PBE+D3(BJ) predicts that ordered Sb<sub>2</sub>Se<sub>1.5</sub>Te<sub>1.5</sub> (Pmn2<sub>1</sub>) (biaxial ε<sub>∥</sub> = +1%, (010) plane) has a maximum first-shell Sb–neighbour separation r<sub>max</sub> of 3.497 Å and an out-of-plane strain normal to (010) of -0.945 %.

DFT-PBEsol gives LaSb<sub>2</sub> (Cmce) a maximum first-shell Sb–neighbour separation r<sub>max</sub> of 3.462 Å.

PBE+D3(BJ) predicts that ordered Sb<sub>2</sub>S<sub>1.5</sub>Te<sub>1.5</sub> (C2/m) (P = 2 GPa) has a maximum first-shell Sb–neighbour separation r<sub>max</sub> of 3.031 Å and a volumetric change of -4.649 %.

DFT (r2SCAN) gives BiIn<sub>2</sub>Ni<sub>6</sub>Sb (Pmm2) (biaxial ε<sub>∥</sub> = +1%, (100) plane) a maximum first-shell Sb–neighbour separation r<sub>max</sub> of 2.717 Å and an out-of-plane strain normal to (100) of -0.963 %.

DFT-PBEsol predicts that BiSb (P2/c) (biaxial ε<sub>∥</sub> = -1%, (001) plane) has a maximum first-shell Sb–neighbour separation r<sub>max</sub> of 3.511 Å and an out-of-plane strain normal to (001) of 0.081 %.

DFT-PBEsol gives AlGaPSb (Pmm2) a maximum first-shell Sb–neighbour separation r<sub>max</sub> of 2.611 Å.

DFT (r2SCAN) gives Al<sub>2</sub>InSb<sub>3</sub> (P1) (+4.5% uniaxial deformation along [001]) a maximum first-shell Sb–neighbour separation r<sub>max</sub> of 2.870 Å and an average strain perpendicular to the loading direction of -1.077 %.

DFT-PBEsol gives Ga<sub>2</sub>InSb<sub>3</sub> (Imm2) a maximum first-shell Sb–neighbour separation r<sub>max</sub> of 2.819 Å.